First-principles data

Formula & Space group & Method & r2SCAN band gap before spin-orbit correction [eV] & measured \\
\hline
Ba(ClO₃)₂ (barium chlorate) & Fdd2, orthorhombic & r²SCAN & 5.88 & - \\
C₁₈H₂₄N₁₀O₁₂Zn & P1̄, triclinic & r²SCAN & 3.03 & - \\
Br₂HY & R3m, rhombohedral & r²SCAN & 4.02 & - \\
Cr₂O₈SrZn & R3̄, rhombohedral & r²SCAN & 2.86 & - \\
Ag2Sc2TiS6 & P-31m & r²SCAN & 0.68 & - \\
ClMoO₃ & P1, triclinic & r²SCAN & 1.00 & - \\
BaCl₃In & P2₁/m, monoclinic & r²SCAN & 3.52 & - \\
Bi₄CdSe₇ & P3̄m1, trigonal & r²SCAN & 0.71 & - \\
C₈H₆Br₂O₂ & P2₁/c, monoclinic & r²SCAN & 3.24 & - \\
BaInSb & P3m1, trigonal & r²SCAN & 0.59 & - \\
Br₂Cl₆MgSn₃ & C2/m, monoclinic & r²SCAN & 2.35 & - \\
CdF₁₀Pb₄ & R3̄m, rhombohedral & r²SCAN & 4.17 & - \\
CsLi3Sr4Cl12 & Im-3 & r²SCAN & 5.95 & - \\
Ba₂GaHO₁₄P₄ & P1̄, triclinic & r²SCAN & 6.16 & - \\
K₄O₇Si₂Zn & P1̄, triclinic & r²SCAN & 3.36 & - \\
warwickite-type BMgO₄Sc & - & r²SCAN & 5.10 & - \\
H₇K₃Si & C2/m, monoclinic & r²SCAN & 2.92 & - \\
Ag₂BaCl₆K₂ & C2/m, monoclinic & r²SCAN & 3.52 & - \\
BaCu2F8 & C2 & r²SCAN & 1.67 & - \\
Cs₄O₃Zn & P2₁/c, monoclinic & r²SCAN & 2.43 & - \\
PbGeF6 & R-3 & r²SCAN & 5.85 & - \\
AgBiO2 & P63/mmc & r²SCAN & 0.96 & - \\
C₂₂H₁₂S₂ & P1, triclinic & r²SCAN & 1.39 & - \\
Ba₂GeTe₅ & Cm, monoclinic & r²SCAN & 0.34 & - \\
IMg₂NaO₆ & Pnnm, orthorhombic & r²SCAN & 3.31 & - \\
Rb5SrNbP4 & Cc & r²SCAN & 1.27 & - \\
AcCaN₃Sn & Pmmn, orthorhombic & r²SCAN & 0.96 & - \\
PtS₂ (platinum disulfide) & P6₃mc, hexagonal & r²SCAN & 1.11 & PtS2 (P-3m1): band gap = 0.95 eV \\
Cs₂F₂I₄Ti & C2/m, monoclinic & r²SCAN & 0.97 & - \\
Ba₂CaCrN₄ & Pmmn, orthorhombic & r²SCAN & 1.07 & - \\
Bi₃O₂S₃ & I4/mmm, tetragonal & r²SCAN & 0.54 & - \\
La₂Mg₃P₆Si & Pnma, orthorhombic & r²SCAN & 0.42 & - \\